Simulation summary

compound; space group; method; result
RhTi6S12; C2/m, no. 12; DFT (r2SCAN); "V_zz(Rh) -1.60 ×10²¹ V/m²; η_Q(Rh) 0.13"
YCo2Rh2B4; P42mc, no. 105; DFT (r2SCAN); "V_zz(Y) -4.98 ×10²¹ V/m²; η_Q(Y) 0.54; V_zz(Co) -1.65 ×10²¹ V/m²; η_Q(Co) 0.05; modulus of the cobalt nuclear quadrupole coupling e²Qq/h 16.7 MHz; highest-frequency Co NQR line 3.58 MHz"